DFT results

beta-Si₃N₄ (starting from the P63 structure) was studied in RPBE+D3 (remark: doubtful: it includes the strain energy of another functional's geometry), where its energy relative to the I-43d phase equals -79.66 meV atom⁻¹.